Calculated properties

Within r2SCAN+rVV10//rev-vdW-DF2, the step in which adsorbed RuCl₂(CO)₃ and adsorbed Si react to give adsorbed RuCl(CO)₃ and adsorbed SiCl on Ru(0001) (remark: the same calculation in rev-vdW-DF2 missed its lab check; only an estimate, as no saddle converged; further bonds break past the saddle) is found to have an activation barrier with respect to the separately adsorbed reactants of 0.51 eV.
*AlCl₂ + *NiCl₂ → *AlCl₃ + *NiCl on the mixed Al/Ni-terminated NiAl(110) surface was studied in optB88-vdW//rev-vdW-DF2 (remark: the same calculation in rev-vdW-DF2 missed its lab check; the saddle is only one stage's, and another may be higher; DFT didn't follow the whole path), where its activation barrier with respect to the separately adsorbed reactants equals 0.24 eV.
Within rev-vdW-DF2, the step Si₂H₆* + Cl* → SiH₃SiH₂* + HCl* on the Si-terminated (111) facet of the C54 phase of TiSi₂ (remark: this method missed its lab check; only an estimate, as no saddle converged) is found to have an activation barrier with respect to the separately adsorbed reactants of 1.04 eV.
Within r2SCAN+rVV10//rev-vdW-DF2, the step in which adsorbed MoOCl₃ and adsorbed Zn react to give adsorbed MoOCl₂ and adsorbed ZnCl on Mo(110) (remark: the same calculation in rev-vdW-DF2 missed its lab check; only an estimate, as no saddle converged) is found to have an activation barrier with respect to the separately adsorbed reactants of 0.74 eV.
the step in which adsorbed CHCH₂CCCHCHC and adsorbed O react to give adsorbed CHCHCCCHCHC and adsorbed OH on Ir(211) was studied in r2SCAN+rVV10//rev-vdW-DF2 (remark: the same calculation in rev-vdW-DF2 missed its lab check), where its activation barrier with respect to the separately adsorbed reactants equals 1.00 eV.
the reaction RhCp(CO)2* + O* → Rh(CO)2* + cyclo[CH(O)CHCHCHCH]* on Rh(111) precovered with 10.2 O per nm² (1.57 nm² cell) was studied in rev-vdW-DF2 (remark: this method missed its lab check on clean surfaces' barriers; the barrier may be far too high, as the path may not begin at the reactant's lowest pose; the layer rearranges into a higher form than its reference, and a lower one may exist; the barrier may be too low, as DFT didn't follow the whole path; only an estimate, as no saddle converged), where its activation barrier with respect to the separately adsorbed reactants equals 3.13 eV.
Within RPBE//rev-vdW-DF2, the step in which adsorbed WOF₄ and adsorbed Zn react to give adsorbed WOF₃ and adsorbed ZnF on W(110) (remark: only an estimate, as no saddle converged; the top lies below the separated reactants or products) is found to have an activation barrier with respect to the separately adsorbed reactants of -0.11 eV.
Within RPBE//rev-vdW-DF2, the reaction TiI4* + AlCl3* → AlCl3I* + TiI3* on Al-terminated γ-TiAl(110) (remark: may include the slab's own magnetism; an adsorbed state has a lower form, perhaps behind a barrier; DFT didn't follow the whole path) is found to have an activation barrier with respect to the separately adsorbed reactants of 0.37 eV.
Within RPBE//rev-vdW-DF2, the step in which adsorbed C₂H₅ and adsorbed O react to give adsorbed CH₃CH and adsorbed OH on Ni(111) is found to have an activation barrier with respect to the separately adsorbed reactants of 1.21 eV.
the reaction SiI* + H* → HI* + Si* on Si-terminated tetragonal MoSi2(112) was studied in RPBE//rev-vdW-DF2 (remark: the surface itself rearranges; only an estimate, as no saddle converged), where its activation barrier with respect to the separately adsorbed reactants equals 1.40 eV.